First-principles data

| formula | symmetry | theory | remark | mixing enthalpy with respect to P4/mmm NiAu₄Ag and P4/mmm NiIn₄Ag [meV per atom] |
|---|---|---|---|---|
| NiIn3AuAg | I4/mmm | optPBE-vdW | doubtful: it includes the strain energy of another functional's geometry | -14.52 |